Computed values

According to TASK, the (110) surface of V2AgO6 (P-1) (9.9 Å film) has a highest spin magnetic moment among all atomic sites of 0.466 μB.

According to LDA, a (100) slab of monoclinic BaTe<sub>4</sub>U (C2/m, No. 12) (18.4 Å thick) has a density of states within about 0.2 eV of the Fermi energy of 1.779 states/eV per atom, a spin polarization P close to the Fermi level of 93.37 % and a highest spin magnetic moment among all atomic sites of 2.138 μB.

According to HSE06, a thin film exposing the (101) face of AuIn<sub>4</sub>Rh (slab thickness ca. 7 Å, Miller indices {111} in the underlying cubic lattice, Ga substitution at the outermost In positions) has a WF of 4.14 eV.

At the r2SCAN level, InSnSb (P3m1) shows a density of states within about 0.4 eV of the Fermi energy of 0.379 states/eV per atom.

According to r2SCAN, a neutral vacancy on the barium sublattice (VBa) (8-fold site) in monoclinic AlBa<sub>2</sub>Te<sub>4</sub> (P2<sub>1</sub>/m, No. 11) (28-atom supercell, elemental reference states) (remark: doubtful: the k-mesh, or the interpolation on it, may be too coarse) has an E<sub>f</sub> of 5.96 eV.

According to rVV10, gallium replacing germanium (GaGe) in rhombohedral GeMn<sub>2</sub>Ni<sub>3</sub> (R-3m, No. 166) (substitution level 1/4) has a density of states within about 0.4 eV of the Fermi energy of 0.715 states/eV per atom, a spin polarization P close to the Fermi level of -25.93 %, a cell spin magnetic moment of 33.36 μB and a highest spin magnetic moment among all atomic sites of 3.537 μB.

According to PBEsol, a neutral vacancy on the silicon sublattice (VSi) in tetragonal CoPdSi (P4/nmm, No. 129) (24-atom supercell, elemental reference states) has an E<sub>f</sub> of 3.51 eV.

According to r2SCAN, arsenic replacing tellurium (AsTe) (site 3 of 3) in a sheet of SSb<sub>4</sub>Te<sub>5</sub> (substitution level 1/10) (remark: doubtful) has an energy of substitution of 0.85 eV.